Simulation summary

Within the Bethe-Salpeter equation (on r²SCAN's bands), NiAs2S4 [P21/c] is found to have a BSE-calculated electron–hole binding energy of the lowest-lying spin-singlet exciton of 0.257 eV, a splitting between the lowest singlet and the lowest bright exciton of 181 meV, an energy of the first non-dark singlet exciton relative to the lowest singlet of 82 meV and an exciton singlet–triplet splitting of 441.3 meV.
xenon dihydride [I4/mmm, #139] was studied in the Bethe-Salpeter equation (on r²SCAN's bands), where its BSE-calculated electron–hole binding energy of the lowest-lying spin-singlet exciton equals 2.569 eV, its f_osc (first bright exciton, optimal polarization) equals 18.1 per nm³, its total oscillator strength f_tot of the first bright exciton equals 6.04 per nm³, its energy of the first non-dark singlet exciton relative to the lowest singlet equals 0.000 meV and its splitting between the lowest singlet and the lowest bright exciton equals 0.000 meV.